Calculated properties

At the r²SCAN ΔSCF on r²SCAN+rVV10 geometries level, a Zr atom (in C16H42N4Zr; bonded to 4 N, and to O of the surface) of reacted Zr(NEt2)4 (turned into C16H42N4Zr (with H2 from the slab, on O)) on SiO2(101) (α-cristobalite, single SiOH: 4.9 nm⁻²) (coverage 0.61 per nm²) (remark: not checked against measurements; other products may be lower; less sure for a transition metal in a compound) shows a core-level Zr 3d5/2 binding-energy shift (relative to Zr bonded to 4 N in gaseous Zr(NEt2)4) of 1.85 eV, an initial-state part of the Zr 3d5/2 shift (relative to Zr bonded to 4 N in gaseous Zr(NEt2)4) of 2.36 eV and a final-state (screening) part of the Zr 3d5/2 shift (relative to Zr bonded to 4 N in gaseous Zr(NEt2)4) of -0.51 eV.
At the ωB97M-V/C-PCM//B3LYP-D4 level, the cleavage of the Si–O bond of Si(OH)F2-OH by HF in the presence of H3O⁺ in water (3 further explicit waters, etchant at 1 mol/L, its parts already together, an alternative to the lowest path found, associative path) (remark: this method missed its lab check) shows a maximum Gibbs energy rise from the reactants or any minimum to a later transition state at 25 °C of 56.3 kJ mol⁻¹.